AM05 run on Co3GaAl3 (space group R-3m) finished: total magnetic moment per atom = 0.10 μB/atom
PBEsol run on hexagonal Zn3Ag3Mg (space group P63/m, hexagonal) finished: compression modulus = 96 GPa